Calculated properties

DFT (r2SCAN) predicts that MnGaB (Pmmn) has a density ρ of 6.44 g/cm3, an energy above the lowest-energy combination of other phases of 56 meV per atom, an atomization energy per atom of 4.34 eV/atom and a DOS at EF of 0.34 per eV per atom.

DFT (r2SCAN) predicts that Gd₂Zn₂O₅ (Pbcn) has a density ρ of 7.30 g/cm3, an energy above the lowest-energy combination of other phases of 89 meV per atom and an atomization energy per atom of 5.50 eV/atom.

DFT (r2SCAN) gives Ag₁₁Mg₁₁Fe₃AlO₃F₃₉ (P3) a density ρ of 5.09 g/cm3, an energy above the lowest-energy combination of other phases of 32 meV per atom and an atomization energy per atom of 4.35 eV/atom.

DFT (r2SCAN) predicts that HfInGa₂ (P4/mmm) has a density ρ of 8.82 g/cm3, an energy above the lowest-energy combination of other phases of 306 meV per atom, an atomization energy per atom of 3.68 eV/atom and a DOS at EF of 0.50 per eV per atom.

DFT (r2SCAN) gives InW2N5 (Cc) a density ρ of 8.57 g/cm3, an energy above the lowest-energy combination of other phases of 230 meV per atom and an atomization energy per atom of 5.43 eV/atom.

DFT (r2SCAN) gives Sc₇Zr₂S₁₁ (P1̄) a density ρ of 3.69 g/cm3, an energy above the lowest-energy combination of other phases of 32 meV per atom, an atomization energy per atom of 5.72 eV/atom and a DOS at EF of 0.34 per eV per atom.

DFT (r2SCAN) gives ScZrPt₆ (R3̄m) a density ρ of 16.96 g/cm3, an energy above the lowest-energy combination of other phases of -3 meV per atom, an atomization energy per atom of 6.61 eV/atom and a DOS at EF of 0.42 per eV per atom.

DFT (PBEsol) gives ZrCoPdIn (F4̄3m) a density ρ of 9.46 g/cm3 and a DOS at EF of 0.63 per eV per atom.

r²SCAN+rVV10 gives BiAuHfTe₄ (P3̄m1) a density ρ of 8.32 g/cm3, an energy above the lowest-energy combination of other phases of 97 meV per atom, an atomization energy per atom of 3.73 eV/atom and a DOS at EF of 0.29 per eV per atom.

r²SCAN+rVV10 predicts that ZrMoO5 (C2221) has a density ρ of 4.70 g/cm3, an energy above the lowest-energy combination of other phases of 77 meV per atom and an atomization energy per atom of 6.50 eV/atom.

DFT (r2SCAN) predicts that CoBe₃O (P4̄m2) has a density ρ of 4.36 g/cm3, an energy above the lowest-energy combination of other phases of 53 meV per atom, an atomization energy per atom of 5.06 eV/atom and a DOS at EF of 0.18 per eV per atom.

DFT (r2SCAN) gives Mg2FePdGe2 (P4/nmm) a density ρ of 5.79 g/cm3, an energy above the lowest-energy combination of other phases of 85 meV per atom and a DOS at EF of 0.50 per eV per atom.

r²SCAN+rVV10 predicts that CuAl₂SbO₆ (C2/m) has a density ρ of 5.37 g/cm3, an energy above the lowest-energy combination of other phases of 78 meV per atom and an atomization energy per atom of 5.43 eV/atom.

r²SCAN+rVV10 gives NiTiTe₂ (P3m1) a density ρ of 6.88 g/cm3, an atomization energy per atom of 4.23 eV/atom and a DOS at EF of 0.188 per eV per atom.

r²SCAN+rVV10 gives indium(I) sulfide (In₂S) (P6₃/mmc) a density ρ of 5.87 g/cm3, an energy above the lowest-energy combination of other phases of 129 meV per atom, an atomization energy per atom of 3.13 eV/atom and a DOS at EF of 0.30 per eV per atom. Experimentally, In2S (phase not stated) has a density of 5.87 g/cm³.

r²SCAN+rVV10 predicts that BiMoO₃ (P1) has a density ρ of 7.62 g/cm3, an energy above the lowest-energy combination of other phases of 55 meV per atom, an atomization energy per atom of 5.15 eV/atom and a DOS at EF of 0.20 per eV per atom.

r²SCAN+U gives V₂MoO₄ (P4₁22) a density ρ of 5.38 g/cm3 and an energy above the lowest-energy combination of other phases of 89 meV per atom.

r²SCAN+rVV10 gives ordered CuTe₀.₂S₀.₈ (P3̄m1) a density ρ of 5.30 g/cm3, an energy above the lowest-energy combination of other phases of 14 meV per atom, an atomization energy per atom of 3.78 eV/atom and a DOS at EF of 0.52 per eV per atom.

r²SCAN+rVV10 predicts that ScCoPdIn (P4/nmm) has a density ρ of 8.33 g/cm3, an energy above the lowest-energy combination of other phases of 30 meV per atom, an atomization energy per atom of 4.66 eV/atom and a DOS at EF of 0.38 per eV per atom.

DFT (r2SCAN) predicts that La₃MoO₆ (P2₁/c) has a density ρ of 6.66 g/cm3, an energy above the lowest-energy combination of other phases of 153 meV per atom and an atomization energy per atom of 6.59 eV/atom.

DFT (r2SCAN) predicts that ThFe₂GeC (Cmcm) has a density ρ of 9.21 g/cm3, an energy above the lowest-energy combination of other phases of -9 meV per atom, an atomization energy per atom of 5.73 eV/atom and a DOS at EF of 0.11 per eV per atom.

DFT (r2SCAN) predicts that BaLa₅Ir₃ (Pbca) has a density ρ of 8.12 g/cm3, an energy above the lowest-energy combination of other phases of 2 meV per atom, an atomization energy per atom of 5.43 eV/atom and a DOS at EF of 0.89 per eV per atom.

DFT (r2SCAN) gives Ag₅GeVO₇ (P2₁) a density ρ of 6.30 g/cm3.

DFT (r2SCAN) gives UNb3 (P21/m) a density ρ of 11.52 g/cm3, an energy above the lowest-energy combination of other phases of -3 meV per atom, an atomization energy per atom of 6.20 eV/atom and a DOS at EF of 1.23 per eV per atom.

DFT (r2SCAN) predicts that V₂HF₃ (Amm2) has a density ρ of 3.93 g/cm3, an energy above the lowest-energy combination of other phases of 44 meV per atom and an atomization energy per atom of 4.69 eV/atom.

DFT (PBEsol) predicts that Ti₂CrZnAl₄ (P4/mmm) has a density ρ of 4.57 g/cm3, an energy above the lowest-energy combination of other phases of 60 meV per atom and a DOS at EF of 0.44 per eV per atom.

DFT (r2SCAN) gives MnHfN₂ (P6₃mc) a density ρ of 8.83 g/cm3, an energy above the lowest-energy combination of other phases of 9 meV per atom and an atomization energy per atom of 6.12 eV/atom.

DFT (r2SCAN) predicts that TiCo₅Bi (Pmmn) has a density ρ of 8.99 g/cm3, an energy above the lowest-energy combination of other phases of 91 meV per atom, an atomization energy per atom of 4.40 eV/atom and a DOS at EF of 0.72 per eV per atom.

DFT (r2SCAN) gives Sc₄Ni₂In₃Si (Pmma) a density ρ of 5.75 g/cm3, an energy above the lowest-energy combination of other phases of 94 meV per atom, an atomization energy per atom of 4.30 eV/atom and a DOS at EF of 0.49 per eV per atom.

r²SCAN+U gives Fe₂O(AsO₄) (C2/c) a density ρ of 4.59 g/cm3 and an energy above the lowest-energy combination of other phases of 29 meV per atom.

r²SCAN+rVV10 gives BiAlRuTe5 (Pmn21) a density ρ of 6.51 g/cm3, an energy above the lowest-energy combination of other phases of 138 meV per atom and an atomization energy per atom of 3.45 eV/atom.

DFT (r2SCAN) predicts that Ag₂Ir₂O₅ (P2/m) has a density ρ of 10.47 g/cm3, an atomization energy per atom of 4.47 eV/atom and a DOS at EF of 0.476 per eV per atom.